r²SCAN run on low-density non-crystalline InGaZnO4 (mass density 4.75 g/cm³), Ga atom (bonded to 4 O; 3.43 Å from the defect) at interstitial H (charge -1; as a hydroxyl; nearest metals Ga at 2.5 Å, Zn at 2.7 Å, In at 2.8 Å, In at 3.1 Å and In at 3.1 Å) (remark: not checked against measurements; a learned potential made the glass; metals trap two of the electrons, and in HSE06 such forms are almost never as stable as charge +1; includes a lasting rearrangement of the glass; without the cell's charged background, about 0.2 eV higher per unit of positive charge; with the core hole its sign may differ) finished: initial-state ΔBE(Ga 1s) vs. the Ga mean in the defect-free film = 0.40 eV, defect-induced initial-state shift in the Ga 1s binding energy of the same atom = 0.56 eV